With ωB97X-D3(BJ), we obtain for gaseous CF3COF⁻ (doublet, anion of: trifluoroacetyl fluoride) a lowest Hirshfeld partial charge on any F atom of -0.23 e, a highest Hirshfeld charge on any F atom of -0.12 e, a lowest Hirshfeld partial charge on any C atom of -0.10 e, a highest Hirshfeld charge on any C atom of 0.14 e, a stockholder (Hirshfeld) charge on O of -0.42 e and a minimum F atomic spin population (Hirshfeld) of 0.00.